[HSE06 (partly with r2SCAN force constants) + T-matrix] 4H-silicon carbide in P63mc, tungsten-on-carbon substitution, 4H polytype, hexagonal (h) C site, charge +2, W relaxed off the site, like an interstitial beside a vacancy (remark: not checked against measurements; the defect's scattering is probably a little low; a charged defect's resonance can depend on the cell's size; from a small supercell, whose images affect the defect strongly): lowest-lying phonon scattering resonance frequency, phase-shift derived, sharp or broad = 2.5 THz